Calculated properties

With DFT-r2SCAN, we obtain for orthorhombic hafnium silver boride HfAgB in Cmcm, No. 63 a first-neighbor distance r(B–B) of 1.81 Å, a NN Hf–B separation of 2.47 Å and a NN Ag–B separation of 2.58 Å.
Calculations on hexagonal potassium cobalt iodide KCoI₃ in P6₃/mmc, No. 194 with r2SCAN+U+rVV10 yield a NN Co–I separation of 2.81 Å and a NN K–I separation of 3.95 Å.
With DFT-r2SCAN, we obtain for trigonal RbK₂TbV₂O₈ in P3̄m1, No. 164 a NN V–O separation of 1.65 Å, a NN Tb–O separation of 2.26 Å, a NN K–O separation of 2.59 Å and a NN Rb–O separation of 3.07 Å.
With DFT-r2SCAN, we obtain for Ca2HfPt4Ga3 in P-4m2 a NN Pt–Ga separation of 2.50 Å, a NN Hf–Pt separation of 2.65 Å and a NN Ca–Ga separation of 3.17 Å.
With r2SCAN+rVV10, we obtain for tetragonal barium platinum bismuth antimonide Ba₂Pt₄BiSb₃ in P4̄m2, No. 115 a NN Pt–Sb separation of 2.67 Å, a NN Pt–Bi separation of 2.76 Å and a NN Ba–Pt separation of 3.52 Å.
Calculations on rhombohedral RbCdF₃ (rubidium cadmium trifluoride) in R3̄c, No. 167 with DFT-r2SCAN yield a NN Cd–F separation of 2.21 Å and a NN Rb–F separation of 2.92 Å.
Calculations on triclinic C₇H₆O₄ in P1̄, No. 2 with r2SCAN+rVV10 yield a NN H–O separation of 0.98 Å, a NN C–H separation of 1.08 Å, a NN C–O separation of 1.24 Å and a first-neighbor distance r(C–C) of 1.38 Å.
Calculations on Ca2Ni4AsP3 in P-4m2 with DFT-r2SCAN yield a NN Ni–P separation of 2.27 Å, a NN Ni–As separation of 2.32 Å and a NN Ca–P separation of 3.02 Å.
With DFT-r2SCAN, we obtain for trigonal ordered Zr₀.₅Ti₁.₅CS in P3m1, No. 156 a NN Ti–C separation of 2.17 Å, a NN Zr–C separation of 2.29 Å and a NN Ti–S separation of 2.52 Å.
Calculations on SrPu4O12 in C2/m with DFT-r2SCAN yield a NN Pu–O separation of 1.84 Å and a NN Sr–O separation of 2.57 Å.
With DFT-r2SCAN, we obtain for CuPtIrS4 in Imma a NN Cu–S separation of 2.31 Å, a NN Ir–S separation of 2.37 Å and a NN Pt–S separation of 2.39 Å.
Calculations on Mg2CrPd5 in Pbam with DFT-r2SCAN yield a NN Cr–Pd separation of 2.62 Å and a NN Mg–Pd separation of 2.69 Å.
Calculations on hexagonal Y-Pd compound Y₃Pd₅ in P6̄2m, No. 189 with DFT-r2SCAN yield a first-neighbor distance r(Pd–Pd) of 2.77 Å and a NN Y–Pd separation of 2.92 Å.
With DFT-r2SCAN, we obtain for orthorhombic V-Mo compound V₅Mo₃ in Cmmm, No. 65 a NN V–Mo separation of 2.58 Å and a first-neighbor distance r(V–V) of 2.61 Å.
Calculations on monoclinic sodium gallium chromium oxide Na₂GaCrO₄ in P2/m, No. 10 with r2SCAN+U yield a NN Ga–O separation of 2.01 Å, a NN Cr–O separation of 2.02 Å and a NN Na–O separation of 2.35 Å.
With DFT-r2SCAN, we obtain for monoclinic palladium bismuth arsenide PdBiAs₂ in C2/m, No. 12 a first-neighbor distance r(As–As) of 2.47 Å, a NN Pd–As separation of 2.49 Å and a NN Pd–Bi separation of 2.88 Å.